First-principles data

## α-cristobalite SiO<sub>2</sub>(101) with a single-silanol density of 4.9 nm⁻², reaction O-SiH3* + iPrOH → O-SiH2(OiPr)* + H2 (co-reactant's ligand exchange; following O-H* + SiH3(NiPr2) → O-SiH3* + HNiPr2; the grafted Si is bonded to one O of the surface), A<sub>cell</sub> = 1.63 nm²
r²SCAN+rVV10 results
highest occupied level of the slab relative to the vacuum level before the reaction: -8.12 eV
vacuum-referenced LUMO level of the slab prior to the reaction: -1.52 eV
outward dipole change Δμ per cell (TS − initial surface): 0.31 e Å